SevenNet-l3i5 (machine-learned potential) gives the (11-20) surface of HgGa4Sb4Te (space group R3m) (4.4 Å film) a surface formation energy of 0.27 J m⁻².
DFT-PBEsol gives the (010) Co5FeZr6 surface (space group Cmmm) (t_film = 6.7 Å) a surface formation energy of 1.79 J m⁻².
DFT-HSE06 gives the (100) GaNiZr4 surface (space group I422) (t_film = 13.3 Å) (remark: doubtful: it includes the strain energy of another functional's geometry) a surface formation energy of 1.93 J m⁻².
DFT-r2SCAN gives the (10-10) GaMgPt2 surface (space group P63/mmc) (t_film = 11.0 Å) a surface formation energy of 1.66 J m⁻².
MS-PBEl predicts that the (11-20) Al4Co2PtRu surface (space group R-3m) (t_film = 4.1 Å) (remark: doubtful: it includes the strain energy of another functional's geometry) has a surface formation energy of 2.15 J m⁻².
EAM (force field) gives the (100) CuPd2Zr surface (space group Pmmn) (t_film = 9.1 Å) a surface formation energy of 1.69 J m⁻².
DFT (LDA) predicts that the (11-20) surface of In4P3Sb (space group R3m) (6.4 Å film) (remark: doubtful: it includes the strain energy of another functional's geometry) has a surface formation energy of 0.68 J m⁻².
DFT-PBEsol gives the (100) SbZn2Zr surface (space group I-4m2) (t_film = 6.0 Å) a surface formation energy of 1.38 J m⁻².
DFT-HSE06 gives the (10-10) surface of Ca2SnTe3 (space group P-3m1) (11.6 Å film) a surface formation energy of 0.64 J m⁻².
vdW-DF3-opt2 gives the (100) As2BaPt2 surface (space group I4/mmm) (t_film = 6.7 Å) (remark: doubtful: it includes the strain energy of another functional's geometry) a surface formation energy of 0.99 J m⁻².
rev-vdW-DF2 gives the (100) AlRu3Sc2 surface (space group Cmmm) (t_film = 6.5 Å) (remark: doubtful: it includes the strain energy of another functional's geometry) a surface formation energy of 2.27 J m⁻².
r2SCAN+D3(BJ) predicts that the (010) Ag2O6TeZn2 surface (space group C2/m) (t_film = 9.2 Å) has a surface formation energy of 0.87 J m⁻².
DFT-r2SCAN predicts that the (100) CoTi4 surface (space group I4/m) (t_film = 7.0 Å) has a surface formation energy of 2.14 J m⁻².
PET-OMat-S (machine-learned potential) gives the (101) Cu4PtRh surface (space group P4/mmm) (t_film = 10.5 Å) a surface formation energy of 1.75 J m⁻².
TM gives the (010) Bi2SeTe2 surface (space group P21/m) (t_film = 10.8 Å) (remark: doubtful: it includes the strain energy of another functional's geometry) a surface formation energy of 0.36 J m⁻².
DFT (LDA) gives the (010) AlGa2P3 surface (space group Cc) (t_film = 17.3 Å) (remark: doubtful: it includes the strain energy of another functional's geometry) a surface formation energy of 1.08 J m⁻².